Computed values

compound; space group; system; functional; remark; result
3C-SiC; F-43m; W on Si's site, 3C polytype, charge 0, spin 1, about Td symmetry, nucleus: C with 4 Si at 1.88 to 1.89 Å, 4.78 Å from the atom with the most spin, mean of 12 alike; r2SCAN on HSE06 geometries; in a test radical the isotropic part was over 25% off the all-electron value; "¹³C Fermi contact term a 3.18 MHz; dipolar part of the ¹³C hyperfine interaction, (A∥ − A_iso)/2 0.30 MHz"
C; Fd-3m; Be on C's site next to Mg on C's site, charge 0, spin 1, about C3v symmetry, nucleus: C with 4 C at 1.51 to 1.55 Å, 1.51 Å from the atom with the most spin, mean of 6 alike; DD-PBE0 on HSE06 geometries; -; "¹³C Fermi contact term a -4.64 MHz; dipolar part of the ¹³C hyperfine interaction, (A∥ − A_iso)/2 1.44 MHz; N↑ − N↓ in the atom's Voronoi cell 0.012 electrons"